DFT results

Pt2Se3S (space group P-3m1) / rMS-RPBEl (remark: doubtful: it includes the strain energy of another functional's geometry) / PtSe₂–PtS₂ mixing energy (P3̄m1 endmembers as reference): 1.335 meV per atom
Zr4CrZn3 (space group P4/mmm) / DFT-PBEsol / cell volume per atom: 17.5 A^3/atom
NiPd₂Sc₃ (space group P4/mmm), neutral O at an interstitial site, cell size N_atoms = 24 / r2SCAN+rVV10 / average DOS within approximately ±0.4 eV of the Fermi level: 0.591 states/eV per atom
InAgSTe (space group Cc) / DFT (r2SCAN) / electron effective mass: 0.09 m₀
Mg₂SiO₄ (magnesium orthosilicate) (space group Cmc2₁), Mn dopant on a Mg site (6-fold site), on 1 of 12 sublattice sites / hybrid DFT (HSE06) / theoretical maximum gap around the Fermi energy: 4.889 eV / theoretical energy of the lowest unoccupied state relative to the highest occupied state: 4.889 eV / total spin moment per cell: 5 μB / maximum local spin moment: 4.266 μB [experiment: undoped Mg2SiO4 (forsterite, Pnma): band gap 8.7 eV (300 K, normal-incidence specular reflectance)]
Hg₂Ge₂P₃As (space group C2) / HSE12 / theoretical band gap: 0.79 eV
Mn10FeOs (space group P1) / vdW-DF-cx / average DOS within approximately ±0.4 eV of the Fermi level: 1.289 states/eV per atom
Rb3KCu2P2 (space group Pm) / DFT (r2SCAN) / unit-cell parameter a: 6.229 Å / b-axis length: 5.906 Å / c: 6.500 Å
InSc₄YN₆ (space group Pm) / B3LYP / theoretical maximum gap around the Fermi energy: 2.029 eV / theoretical energy of the lowest unoccupied state relative to the highest occupied state: 2.029 eV
LaIr2Ge2 (space group P4/nmm), neutral Ge vacancy (4-fold site), 30-atom cell, from the pure elements / optB88-vdW (remark: doubtful: it includes the strain energy of another functional's geometry) / formation energy: 1.44 eV
CoC₄N₂H₈O₄ (space group C2/m), atomically thin sheet, 1L nanosheet / HSE06+D3 / net magnetic moment μ: 0.16 μB per atom
MgZn3Se3Te (space group P3m1), Sb substituting for Te, 1 in 4 / hybrid DFT (HSE06) (remark: doubtful: it includes the strain energy of another functional's geometry) / substitution energy E_sub: 1.76 eV